Computed values

[r2SCAN+rVV10] W2SSe2Te in P3m1, P3m1 order with 9% unlike pairs (remark: doubtful: it includes the strain energy of another functional's geometry): energy relative to the P3m1 ordering with 22% unlike pairs = -4.258 meV/atom